Calculated properties

At the PET-MAD (a learned potential) level, Ge hopping along O-Si⁴⁺-O at a Si(110)/SiO2 interface, model D (around 12: Si-O-Si 128° and 127°) shows a formation energy with respect to the atom in crystalline silicon of 3.89 eV and a reaction energy of the hop of 0.992 eV.
At the MP2 (PySCF) level, (H3C)(H3SiO)2Si-CF3 splitting off CF2 shows a barrier of 1.516 eV and an energy of reaction of 0.685 eV.
At the r²SCAN (VASP, relaxed) level, silicon contacted by amorphous Ti0.50Si0.50 (wide sample 1) with Se in place of Si at site 8 of plane 5 (4 neighboring Si atoms) shows a segregation energy with respect to a bulk site of -0.193 eV, an electron Schottky barrier shift Δφ_Bn of -0.314 eV and a volume expansion caused by the dopant of 1.81 Å³.
According to a tunnelling model on r²SCAN (VASP, relaxed), silicon contacted by amorphous Ti0.50Si0.50 (sample 14) with B in place of Si at site 4 of plane 3 (4 neighboring Si atoms) has a decimal logarithm of the specific contact resistivity in ohm cm² of -9.10.
At the PET-MAD (a learned potential) level, a Σ9(221) grain boundary in Cu with O in hole 1 and S for its tight atom shows a segregation energy per defect of -0.536 eV, a GB energy of -0.0208 J/m2 and an excess volume ΔV/A of 1.28 Å.
According to PET-MAD (a learned potential), O/Ir_2ML/Os(0001) (+4% strain) has an E_ads(O) at 1/4 ML of -3.28 eV, an incremental adsorption energy of O from 1/4 to 1/2 ML coverage of -2.53 eV, a ΔE_ads(O, 1/2 → 1 ML) of -1.76 eV and a surface-normal vibrational wavenumber of O at 1/4 ML of 393 cm⁻¹.
At the HSE06 + spin-orbit coupling (our DFT code) level, Sb substituting for Si in plane 1 of the amorphous Ti0.50(Si,Ge)0.50 contact interface with Si0.5Ge0.5 (site 5, 4 Ti and 2 Si neighbors, wide sample 4) shows a segregation energy with respect to a bulk site of -0.724 eV and an electron Schottky barrier shift Δφ_Bn of -0.0145 eV.
At the r²SCAN level, the Ru (20-21) GB + 2 O (interstitial, sites 1 and 3) shows a segregation energy per defect of -1.49 eV, a GB energy of -0.973 J/m2, an excess volume ΔV/A of 0.676 Å and a GB resistance-area product (RA) of 0.8852 fΩ m².
At the LDA (SIESTA, on a learned potential's structure, single-ζ) level, a (10-13) GB in Ru with two substitutional S solutes, one at the site of large Voronoi volume and one at the site of small Voronoi volume shows a GB resistance-area product (RA) of 0.7231 fΩ m².
At the PET-MAD (a learned potential, unrelaxed) level, silicon contacted by amorphous Ti0.33Si0.67 (sample 1) with As in place of Si at site 1 of plane 3 (4 neighboring Si atoms) shows a segregation energy with respect to a bulk site of -0.175 eV.
According to PET-MAD (a learned potential), a Σ3(112) grain boundary in Mo with O in hole 1 and O in hole 2 and S for its tight atom, in a 2-fold cell has a segregation energy per defect of -1.54 eV, a GB energy of -2.45 J/m2 and an excess volume ΔV/A of 1.04 Å.
According to PET-MAD (a learned potential, unrelaxed), Sn for Si in plane 5 (site 1, with 4 Si as neighbours) at a contact of amorphous Ti0.50Si0.50 on Si, sample 10 has a segregation energy with respect to a bulk site of 0.02 eV.
At the PET-MAD (a learned potential, unrelaxed) level, sample 12 of the Si/amorphous Ti0.50Si0.50 junction with Si replaced by Sb at site 1 of the film (neighbour shell of 2 Ti and 2 Si) shows a segregation energy with respect to a bulk site of -1.01 eV.
According to r²SCAN (VASP, relaxed, force limit: 0.01, spin orbit: False), silicon contacted by amorphous Ti0.50Si0.50 (sample 10) with In in place of Si at site 1 of plane 2 (4 neighboring Si atoms) has a segregation energy with respect to a bulk site of -0.651 eV, an electron Schottky barrier shift Δφ_Bn of 0.242 eV and a volume expansion caused by the dopant of 6.61 Å³.
At the PET-MAD (a learned potential) level, the Cu Σ5(310) GB with a vacancy at its small-volume site (2× supercell) shows a segregation energy per defect of -0.417 eV, a GB energy of 1.25 J/m2 and an excess volume ΔV/A of 0.399 Å.
At the PET-MAD (a learned potential) level, oxygen migration along O–Si⁴⁺–O in amorphous SiO2 under +3.0% strain (model G, site 57, Si–O–Si angles of 130° and 131°) shows a reaction energy of the hop of -0.225 eV and a migration barrier E_m of 1.57 eV.
According to PET-MAD (a learned potential, unrelaxed), B for Ge in the film (site 10, with 7 Ti and 1 Ge as neighbours) at a contact of amorphous Ti0.50Ge0.50 on Ge, sample 1 has a segregation energy with respect to a bulk site of 0.0929 eV.
According to PET-MAD (a learned potential), the Cu Σ3(111) grain boundary with Si substituted at the loose site and a vacancy at the tight site (2× supercell) has a segregation energy per defect of -0.0202 eV, a GB energy of 1.69 J/m2 and an excess volume ΔV/A of 1.85 Å.
According to PET-MAD (a learned potential, unrelaxed), silicon contacted by amorphous Ti0.33Si0.67 (sample 1) with P in place of Si at site 1 of plane 4 (4 neighboring Si atoms) has a segregation energy with respect to a bulk site of -0.1 eV.
According to PET-MAD (a learned potential), O2 with 3/4 ML coadsorbed O on a single-layer Os film on Pd(111) has an O2 dissociation energy barrier ΔE‡ of 0.00 eV and an E_ads(O2, dissociative) of -4.81 eV.
According to PET-MAD (a learned potential), Cu Σ11(113) GB (4× cell) + S_Cu (loose site) + vacancy (tight site) has a segregation energy per defect of -0.363 eV, a GB energy of 0.518 J/m2 and an excess volume ΔV/A of 0.626 Å.
According to HSE06 (CP2K, on a learned potential's structure), an atom of nitrogen migrating along Si(0)–Si(II)–O at the model A (111) Si–SiO2 interface (entry 8, 2.41 Å Si–Si bond, 130° Si–O–Si angle) has a formation energy with respect to the atom in crystalline silicon of -1.15 eV and a reaction energy of the hop of 4.03 eV.
At the r²SCAN (VASP, relaxed) level, silicon contacted by amorphous Ti0.50Si0.50 (sample 1) with Ga in place of Si at site 2 of plane 3 (4 neighboring Si atoms) shows a segregation energy with respect to a bulk site of -0.548 eV, an electron Schottky barrier shift Δφ_Bn of 0.353 eV and a volume expansion caused by the dopant of -0.325 Å³.
According to PET-MAD (a learned potential), an elementary carbon diffusion step at -6.0% applied strain via S–Si⁴⁺–O around site 13 in model B of the Si(001)–SiO2 boundary (substitutional S at one O position, 138° and 131° Si–O–Si angles) has a formation energy with respect to the atom in crystalline silicon of 3.83 eV and a reaction energy of the hop of 1.28 eV.